DFT results

At the PET-OMat-S (machine-learned potential) level, Ru3Ni (space group Cmc21) (-3% uniaxial strain along [001]) shows a strain energy of 14.01 meV/atom and a uniaxial tensile stress (negative in compression) of -11.66 GPa.
According to r2SCAN meta-GGA, Ga4Al2P5As (space group Cm) (-2% equibiaxial strain in (001)) has a reciprocal of the direction-averaged inverse hole effective mass of 0.346 m_0.
According to DFT (PBE), Mg2TiGeO6 (space group R3) has an electron effective mass of 1.36 m_0.
According to DFT (PBEsol), GaAl2N3 (space group P3m1) (using the ScAl2N3 cell parameters) has a mean nearest-neighbour distance of 1.957 angstrom and an average distance from the Ga site to its 4 nearest neighbors of 1.991 angstrom.